Computed values

| compound | space group | system | theory | result |
|---|---|---|---|---|
| tellurium(IV) iodide | I4$_{1}$/amd | uniaxial strain ε = +1.5% along [001] | PET-MAD-S 1.6+D3(BJ) (machine-learned potential) | volume 42.3 Å³ per atom |
| Sn$_{2}$Ge$_{2}$Si$_{3}$ | R3m | under biaxial strain of +0.8% in the (0001) plane | r²SCAN | lattice constant a 4.156 Å; lattice constant c 70.58 Å; density 4.407 g/cm³; mean distance to the nearest neighbour 2.465 Å; shortest distance from Ge to its first shell of neighbours 2.386 Å; longest distance from Ge to its first shell of neighbours 2.638 Å |